Calculated properties

Cs2TeCl4Br2 [I4/mmm] | optB88-vdW | hole effective mass m_h* harmonically averaged over directions 1.590 m_e